First-principles data

HSEsol predicts that Rb2SbCl6 (I41/amd) has a magnetic moment per atom of 0.00 μ_B/atom. PBEsol predicts that Ni4RhTe4 (Fm-3m) has a magnetic moment per atom of 0.00 μ_B/atom. PBE gives cubic Ca3AsN a magnetic moment per atom of 0.00 μ_B/atom. r²SCAN predicts that rhombohedral Li2MoTcO6 (R3, rhombohedral) has a magnetic moment per atom of 0.00 μ_B/atom. r²SCAN predicts that tetragonal Ti2Bi (I4/mmm, tetragonal) has a magnetic moment per atom of 0.00 μ_B/atom. r²SCAN gives B2 MnZn (Pm-3m, cubic) a magnetic moment per atom of 0.00 μ_B/atom. r²SCAN predicts that hexagonal AgNbSe2 (P63mc, hexagonal) has a magnetic moment per atom of 0.00 μ_B/atom. r2SCAN+rVV10 predicts that triclinic TeClF5 (P-1, triclinic) has a magnetic moment per atom of 0.00 μ_B/atom.